First-principles data

formula  space group  method  atomic volume [Å3/atom]
Al4GaN3O3  Pmm2  vdW-DF-cx  11.6